{"compound": "single Cu adatom at an A-type step on Cu(111) with Si in every other edge site", "method": "RPBE", "remark": "the same calculation in r2SCAN+rVV10 missed its lab check on metal adatoms; the added element's arrangement is assumed", "atomic adsorption energy at the ascending step edge, relative to the free atom (negative if bound) [eV]": -2.867}
{"compound": "single copper adatom at the B-type step edge, with its triangular microfacet, on iridium (111)", "method": "RPBE", "remark": "the same calculation in r2SCAN+rVV10 missed its lab check on metal adatoms", "atomic adsorption energy at the ascending step edge, relative to the free atom (negative if bound) [eV]": -3.264}
{"compound": "single Rh adatom at an A-type step on Rh(111) with Ta in every other edge site", "method": "RPBE", "remark": "the same calculation in r2SCAN+rVV10 missed its lab check on metal adatoms; the added element's arrangement is assumed", "atomic adsorption energy at the ascending step edge, relative to the free atom (negative if bound) [eV]": -5.117}
{"compound": "single Ti atom adsorbed at an A-type, square-microfaceted step of Ru(0001)", "method": "RPBE", "remark": "the same calculation in r2SCAN+rVV10 missed its lab check on metal adatoms", "atomic adsorption energy at the ascending step edge, relative to the free atom (negative if bound) [eV]": -6.272}